DFT results

1. W6IrRh in Pm-3: r2SCAN average volume per atom 15 Å^3/atom
2. In2Ga2Al3Sb7 in R3m: PET-OMat-S (machine-learned potential) (remark: without LO-TO splitting) ω_max(Γ) 310 1/cm
3. PtRu in R-3m: PBEsol N(E) within ~0.2 eV of EF 1.377 states/eV per atom, Fermi-surface average of vF 4.439 10⁵ m/s
4. NaRhS2 in R-3m: HLE17 hole effective mass mh* harmonically averaged over directions 1.687 m_e
5. MgCdZn2O4 in Cmmm: PBEsol+SOC theoretical energy gap 0.8 eV
6. ScI3 in Cmcm: LDA (remark: doubtful: it relaxed to a cell whose proportions differ from the given one's by over 8%) average volume per atom 33 Å^3/atom
7. C16H10HgN4S4 in C2, at 3 GPa: HSE06+D3 theoretical energy gap 3.3 eV
8. MoPd4 in I4/mmm: PBEsol average volume per atom 15 Å^3/atom
9. NbCo3Si5 in I-4m2: PBEsol softest optical mode frequency at q = 0 (negative if unstable) 126.7 1/cm
10. langasite-type Ca3Al3Si2TaO14: r2SCAN average volume per atom 12 Å^3/atom
11. GaAl6P4As3 in R3m: HSE06 theoretical energy gap 2.1 eV
12. Pd3Ni3GeSi5 in P4mm, -3.6% uniaxial strain along [110], other dimensions held: HSE12s theoretical energy gap 0.0 eV
13. Ga3Al3P2Sb4 in Cm: PET-OMAD-S (machine-learned potential) heat of formation -0.2 eV/atom
14. AgCu2PSe4 in P-42m: MACE-MPA-0 (machine-learned potential) softest optical mode frequency at q = 0 (negative if unstable) 25.36 1/cm
15. CaNi2AlAs in I-4m2: r2SCAN heat of formation -0.5 eV/atom
16. MgZnSc4Se8 in F-43m: r2SCAN theoretical minimum direct band gap 0.963 eV
17. Sc6Pd2Ga3Sn in I4mm: PBEsol theoretical energy gap 0.0 eV
18. Ge4SPoTe2 in Fmm2, +1.6% biaxial strain in the (001) plane: PBEsol average volume per atom 26 Å^3/atom
19. C20H16Br4FeS8Se8 in P-1, -0.5% uniaxial strain along [010]: SOGGA theoretical energy gap 0.0 eV
20. C20H16Br2 in P-1, +0.8% biaxial strain in the (001) plane: r²SCAN+D3(BJ) theoretical minimum direct band gap 3.412 eV
21. RuCo2NiAl2 in P3m1: LDA magnetic moment 0.2 μ_B/atom
22. AuPd3 in Cmmm, at 4.5 GPa: r2SCAN average volume per atom 15 Å^3/atom
23. IrCoRhAl4 in Amm2, -2% biaxial strain in the (001) plane: r2SCAN length of lattice vector a 4.064 Å, unit-cell edge length b 5.582 Å, c lattice constant 8.457 Å, calculated density 7.998 g/cc, average nearest-neighbour interatomic distance 2.485 Å, distance from aluminum to the closest atom in its first coordination shell 2.443 Å
24. Hf3ZrPd4Ge4 in Cm, +0.5% uniaxial strain along [100]: r2SCAN maximum first-shell bond length around hafnium 3.339 Å, average lateral strain -0.126 %